formula; case; theory; remark; desorption energy of the gaseous product [eV]
amorphous SiO2 with a surface OH concentration of 4.1 × 10¹⁴ cm⁻²; etch step (*O)2Si(OH)2 + HF(g) → (*O)2SiF(OH) + H2O(g) (HF replacing OH, with a neighbouring group of the surface as the proton's relay), at a site where one Si atom starts bonded to O at 1.60, O at 1.63, O at 1.64, O at 1.64 Å, 1.45 nm² cell; HSE06-D3(BJ)//r2SCAN+rVV10; "not checked against measurements; a better way to the gas may need less; one patch of a glass that a learned potential made; one site of one small amorphous model; the surface is metastable, as it has a lower form"; 0.16